First-principles data

Within r2SCAN+rVV10 with HSE06 band edges, the TiAl (101)/Zr-terminated SrZrO3 (010) (orthorhombic perovskite type) interface is found to have an n-type Schottky barrier of 1.21 eV.